Compound	Symmetry	System	Theory	Remark	Result
baddeleyite-type HfO2	-	W atom occupying a Hf lattice site, net spin 2 μB at charge 0 and 3 μB at charge -1	DD-r2SCAN	such barriers missed their lab check, and real ones can be far lower	classical electron capture barrier at charge 0 from the configuration coordinate diagram 0.01 eV; Marcus barrier for electron capture in charge state 0 0.00 eV
the gas-phase abstraction Ru(PhEt)(chd) + OH → Ru(cyclo[CH2CHCHCHCHCH])(PhEt) + H2O	-	PhEt: ethylbenzene, chd: 1,3-cyclohexadiene	ωB97M-V//ωB97X-D3(BJ)	this method missed its lab check on transition metals' reaction enthalpies	reaction enthalpy ΔH_r (298 K) -134.9 kJ/mol; Gibbs free energy of reaction at 100 °C and 1 bar -141.5 kJ/mol; Gibbs free energy of reaction at 200 °C and 1 bar -143.3 kJ/mol; Gibbs free energy of reaction at 300 °C and 1 bar -145.2 kJ/mol; Gibbs free energy of reaction at 400 °C and 1 bar -147.1 kJ/mol
Co(PF3)_ads → Co_ads + PF3_ads step on the Si-terminated CoSi2(111) surface	-	-	optB88-vdW//rev-vdW-DF2	this method puts whole depositions too far uphill	reaction energy with each species adsorbed separately 0.59 eV
reaction H2O* + I* → HI* + OH* on the Al/Sc-terminated Al3Sc(111) surface	-	-	RPBE//rev-vdW-DF2	-	activation energy E_a (reference: reactants adsorbed separately) 1.03 eV
amorphous In-Ga-Zn-O (In:Ga:Zn = 1:3:2)	-	Ga atom (neighbours O at 1.82, 1.84, 1.84 and 1.86 Å; nearest metal Zn at 2.99 Å; 4.45 Å from the defect) at an O vacancy (charge +1; the missing O was bonded to 2 Ga and 2 Zn; nearest metals Zn at 1.4 Å, Ga at 1.8 Å, Zn at 2.3 Å, Ga at 2.3 Å and Ga at 3.4 Å)	r2SCAN meta-GGA	not checked against measurements; a learned potential made the glass; this method's Ga and In couplings were 30 to 70% too small in two measured radicals; the isotropic part lacks core polarization; this form is never the stable one in HSE06	isotropic ⁶⁹Ga hyperfine interaction A_iso 54.3 MHz; smallest-magnitude principal value of the ⁶⁹Ga hyperfine tensor 52.0 MHz; intermediate-magnitude principal component of the gallium-69 hyperfine interaction 52.3 MHz; ⁶⁹Ga hyperfine principal value (largest in magnitude) 58.5 MHz
Si0.5Ge0.5(100)-(2×1), with one Cl on each dimer atom	-	etch step (*Si)SiCl3 + Cl(g) → *Si• + SiCl4(g) (Cl• breaking the last Si-Si back bond; once the site has reacted with 2 Cl2), 1.22 nm² cell	r2SCAN+rVV10	includes the strain of a crowded layer; one random arrangement of the alloy; without the halogen atom's spin-orbit coupling	zero-point correction to the apparent activation barrier, measured from the separated reactants 0.00 eV; zero-point energy contribution to the adsorption energy prior to reaction 0.01 eV
TiO2/SnO2 superlattice (rutile phase, (101) stacking)	-	2 and 1 cation planes in turn, stress-free, space group P21/c	DFT (PBEsol)	not checked against measurements; the rutile cell can't hold a distortion that may lower it	lowest optical phonon frequency at q = 0 (36-atom cell, no non-analytic correction) 100 cm⁻¹; frequency of the highest zone-center optical mode (36 atoms per cell, no LO/TO splitting) 776 cm⁻¹
hexagonal C	P6_3/mmc	brittle cleavage parallel to the (0001) crystallographic plane, graphitic structure, cut between atomic planes 3.33 Å apart	r2SCAN+rVV10	-	unrelaxed E_sep (opening δ = 1.05 Å) 0.206 J m-2; unrelaxed E_sep (opening δ = 1.4 Å) 0.260 J m-2; unrelaxed E_sep (opening δ = 1.9 Å) 0.312 J m-2; unrelaxed E_sep (opening δ = 2.6 Å) 0.354 J m-2; unrelaxed E_sep (opening δ = 3.6 Å) 0.385 J m-2; unrelaxed W_sep at large separation 0.425 J m-2
Al-terminated θ-CuAl2(110) with a flat, clean surface	-	cut with its top layer 1.35 Å above the next (Al) layer, termination variant 1, primitive surface cell	PBEsol + Boltzmann transport	the same calculation in r2SCAN missed its lab check on pure metals	1 − p, with p the Fuchs specularity parameter (0 for specular reflection) 0.376; Δρ·d per surface, thick-film limit, averaged over current directions 4.69 μΩ cm nm; excess resistivity × film thickness per surface, thick-film limit, for current flow along [001] 3.80 μΩ cm nm; excess resistivity × film thickness per surface, thick-film limit, for current flow along [1-10] 5.58 μΩ cm nm; 1 - p, unrelaxed (0 for a specular surface) 0.409; Δρ·d per surface, thick-film limit, p = 0 12.49 μΩ cm nm
amorphous In-Ga-Zn-O (In:Ga:Zn = 3:1:1)	-	O atom (bonded to 3 In and 1 Ga; to 3 In without the defect; 3.72 Å from the defect) at an O vacancy (charge +2; the missing O was bonded to 1 In and 2 Ga; nearest metals Ga at 2.0 Å, In at 2.1 Å, Ga at 2.3 Å, Zn at 2.7 Å and In at 3.4 Å)	r2SCAN meta-GGA	such values missed their lab check; a learned potential made the glass	NQCC C_Q for ¹⁷O 1.76 MHz; asymmetry parameter of the nuclear quadrupole interaction 0.46
C2H4 adsorbed on TiN(111), with a full layer of O in the places of the next N	-	coverage 1.08 per nm², intact	r2SCAN+rVV10	an idealized termination	distortion energy of the surface on adsorption 0.00 eV; adsorbate deformation energy 0.00 eV; interaction energy between the deformed adsorbate and the deformed surface -0.22 eV; dispersion component of the adsorption energy from the nonlocal correlation functional -0.16 eV; zero-point energy change upon adsorption (ΔZPE) 0.02 eV; maximum adsorbate vibrational wavenumber (harmonic approximation) 3219 cm⁻¹
SnCl4 adsorbate on the (101) surface of α-cristobalite SiO2 with a single silanol coverage of 4.9 per nm²	-	coverage 0.61 per nm², intact	HSE06-D3//r2SCAN+rVV10	the same calculation in r2SCAN+rVV10 missed its lab check	adsorption energy (negative if bound) -0.69 eV